Simulation summary

Within r²SCAN+rVV10, MgPbCaTeO6 (P21) is found to have a volume per atom of 12.2 A^3/atom.
Within r2SCAN, MoInSr2O5N (Cmc21) is found to have a ρ_calc of 4.80 g/cm³, a formation energy with respect to competing phases of 128 meV per atom and a cohesive energy of 5.22 eV/atom.
PtY8CaTe8 (R-3) was studied in r²SCAN+rVV10, where its shear modulus μ equals 34 GPa and its elastic modulus equals 85 GPa.
CuNiThLaSi2 (P3m1) was studied in r2SCAN, where its mean formation energy of a set of vacancies equals 2.16 eV.
The (131) surface of AgNi2CoO6 (C2/m) (no spin) was studied in r²SCAN+U+rVV10, where its surface energy γ equals 1.46 J m-2.
A (10-11)-oriented surface of Al2CdAg3 (P3m1) was studied in r2SCAN, where its surface energy γ equals 0.83 J m-2.
Zr4Ge3Si5 (Amm2) was studied in r2SCAN, where its volume per atom equals 17.3 A^3/atom.
Within learned potential, on a structure that it relaxed and DFT didn't, a (131)-oriented surface of CuPrGe3 (Cmmm) is found to have a MLIP adsorption energy of H (MLIP-relaxed structure, no DFT relaxation) of 0.08 eV, a MLIP adsorption energy of S (MLIP-relaxed structure, no DFT relaxation) of -1.59 eV and an E_ads(H) − E_ads(S) from an MLIP (MLIP-relaxed structure, no DFT relaxation) of 1.67 eV.
Within the study of adsorption in HSE06 (starting from r²SCAN's structures), a (100)-oriented surface of Pb2O3 (dilead trioxide) (P21/c) (slab: large) is found to have an E_ads of OH (HSE06) of 1.85 eV.
Within PBEsol, a (11-21)-oriented surface of AlBe4CuO6 (P63/mmc) (remark: may be polar) is found to have a surface energy γ of 1.68 J m-2.
Zn2GeS4 (I-42m) was studied in G0W0 from r²SCAN (with r²SCAN's spin-orbit coupling added), where its computed smallest direct gap from G0W0 with spin-orbit coupling equals 4.01 eV and its computed offset of the smallest direct gap above the band gap in G0W0 with SOC equals 0.00 eV.
Mg7Ge9O24 (P2) was studied in r2SCAN, where its formation energy equals -2.21 eV/atom.
When AlCaB3O7 (Cmme) is measured, the density is 3.37 g/cm³ (johachidolite, measured specific gravity). Within r2SCAN, AlCaB3O7 (Cmme) is found to have a ρ_calc of 3.45 g/cm³, a formation energy with respect to competing phases of -5 meV per atom and a cohesive energy of 6.63 eV/atom.
The (211) surface of Ca3SiO (Pm-3m) was studied in PBEsol, where its E_vac − EF equals 2.31 eV.
Hg2CdZnSeS3 (Cm) was studied in HSE06, where its computed band-gap energy equals 1.17 eV.
Within r²SCAN+rVV10, Bi16TcBa39O16 (Fmm2) is found to have a compression modulus of 37 GPa.